TPSS run on AuPtCa₂ [Fm3̄m, #225] finished: average DOS within approximately ±0.2 eV of the Fermi level = 0.457 states/eV per atom, average v_F = 7.053 10⁵ m/s
AM05 run on gamma-MoC [P-6m2] finished: average DOS within approximately ±0.2 eV of the Fermi level = 0.207 states/eV per atom, average v_F = 5.838 10⁵ m/s
DFT-LDA run on FeB2 [P6/mmm] finished: average DOS within approximately ±0.2 eV of the Fermi level = 0.704 states/eV per atom, average v_F = 3.199 10⁵ m/s, electron spin polarization in an energy window around E_F = -34.83 %, largest local magnetic moment (spin contribution) = 0.493 μB
HISS run on IrY₂Si [Amm2, #38] finished: average DOS within approximately ±0.2 eV of the Fermi level = 0.438 states/eV per atom, average v_F = 4.084 10⁵ m/s, Hill shear modulus = 38.73 GPa, Young's modulus (Voigt–Reuss–Hill average) = 103.0 GPa, ν (Hill average) = 0.330, longitudinal wave speed c_L in a polycrystal = 4.501 km/s
r2SCAN meta-GGA run on PtIr [R3̄m, #166] finished: average DOS within approximately ±0.2 eV of the Fermi level = 1.261 states/eV per atom, average v_F = 5.076 10⁵ m/s, intraband plasma frequency ω_p (isotropic average) = 8.586 eV, ħω_p,ab = 8.336 eV, Drude plasma frequency for light polarized along c = 9.066 eV, orientation-averaged ρλ product = 4.300 10⁻¹⁶ Ω m²
r2SCAN meta-GGA run on Ag₈TaSc [P4/m, #83] finished: average DOS within approximately ±0.2 eV of the Fermi level = 0.319 states/eV per atom
GGA-PBEsol run on SnMnZn [P4/nmm, #129] (remark: not the ground state) finished: average DOS within approximately ±0.2 eV of the Fermi level = 0.557 states/eV per atom, electron spin polarization in an energy window around E_F = -39.73 %, Hill shear modulus = 48.19 GPa, Young's modulus (Voigt–Reuss–Hill average) = 124.0 GPa, elastic modulus C11 = 151.4 GPa, elastic modulus C12 = 67.76 GPa
DFT-LDA run on Ta2Ir [I4/mmm], on the lattice of Zr2Ir finished: average DOS within approximately ±0.2 eV of the Fermi level = 1.145 states/eV per atom, average v_F = 3.756 10⁵ m/s
TM run on PbCo₂Fe [Fm3̄m, #225], on the lattice of FeCo2Ge finished: average DOS within approximately ±0.2 eV of the Fermi level = 1.226 states/eV per atom, average v_F = 2.066 10⁵ m/s, electron spin polarization in an energy window around E_F = -72.49 %, largest local magnetic moment (spin contribution) = 2.745 μB
HSE12 run on V₄Ge₃Sn [R3m, #160] finished: average DOS within approximately ±0.2 eV of the Fermi level = 0.473 states/eV per atom
r2SCAN+SOC run on Mn₈CN [Fm3̄m, #225] finished: average DOS within approximately ±0.2 eV of the Fermi level = 0.827 states/eV per atom, largest local magnetic moment (spin contribution) = 3.968 μB, max. abs. orbital moment on a single atom = 0.002 μB
r2SCAN+SOC run on Ag₂BaSi₂ [I4/mmm, #139], +2% biaxial strain in the (110) plane finished: average DOS within approximately ±0.2 eV of the Fermi level = 0.349 states/eV per atom, strain energy E_s = 6.960 meV atom⁻¹, average of the two in-plane principal stresses (tension taken as positive) = 2.476 GPa
r2SCAN meta-GGA run on MoP [P-6m2] finished: average DOS within approximately ±0.2 eV of the Fermi level = 0.376 states/eV per atom, average v_F = 6.365 10⁵ m/s, intraband plasma frequency ω_p (isotropic average) = 5.483 eV, ħω_p,ab = 5.157 eV, Drude plasma frequency for light polarized along c = 6.084 eV, orientation-averaged ρλ product = 11.51 10⁻¹⁶ Ω m²
r2SCAN meta-GGA run on Pd₅SiP [P4/mmm, #123] finished: average DOS within approximately ±0.2 eV of the Fermi level = 0.442 states/eV per atom
r2SCAN meta-GGA run on TiZrHf₂Si₂ [Fmm2, #42] finished: average DOS within approximately ±0.2 eV of the Fermi level = 0.420 states/eV per atom, intraband plasma frequency ω_p (isotropic average) = 3.247 eV, orientation-averaged ρλ product = 21.04 10⁻¹⁶ Ω m²
r2SCAN+D3(BJ)+SOC run on Cu₂SiSe₃ [Imm2, #44], at 2 GPa finished: average DOS within approximately ±0.2 eV of the Fermi level = 0.060 states/eV per atom
optB88-vdW run on AuPd₃ [Cmmm, #65] finished: average DOS within approximately ±0.2 eV of the Fermi level = 1.493 states/eV per atom
HSE06 hybrid DFT run on TiWP2 [P-3m1] finished: average DOS within approximately ±0.2 eV of the Fermi level = 0.294 states/eV per atom, average v_F = 4.411 10⁵ m/s, Hill shear modulus = 142.1 GPa, Young's modulus (Voigt–Reuss–Hill average) = 346.3 GPa, elastic modulus C11 = 308.3 GPa, elastic modulus C12 = 105.3 GPa
vdW-DF2 run on LaAu4In2 [I4/mmm] finished: average DOS within approximately ±0.2 eV of the Fermi level = 0.512 states/eV per atom
PBEsol+SOC run on GaMg₃N₃ [P4/mmm, #123] finished: average DOS within approximately ±0.2 eV of the Fermi level = 0.285 states/eV per atom
GGA-PBEsol run on In₅PSb₄ [R3m, #160], +3% biaxial strain in the (0001) plane, other dimensions held finished: average DOS within approximately ±0.2 eV of the Fermi level = 0.068 states/eV per atom, strain energy E_s = 18.55 meV atom⁻¹, average of the two in-plane principal stresses (tension taken as positive) = 2.820 GPa
WC run on Al₅Sr [F4̄3m, #216] (remark: doubtful) finished: average DOS within approximately ±0.2 eV of the Fermi level = 0.584 states/eV per atom
DFT-LDA run on TiCo2Ga [Fm-3m], +4.5% biaxial strain in the (001) plane finished: average DOS within approximately ±0.2 eV of the Fermi level = 0.811 states/eV per atom, average v_F = 2.536 10⁵ m/s, electron spin polarization in an energy window around E_F = -3.02 %, largest local magnetic moment (spin contribution) = 0.112 μB
GGA-PBEsol run on YNi3Au2 [P6/mmm], on the lattice of YNi3Cu2 finished: average DOS within approximately ±0.2 eV of the Fermi level = 0.916 states/eV per atom, largest local magnetic moment (spin contribution) = 0.000 μB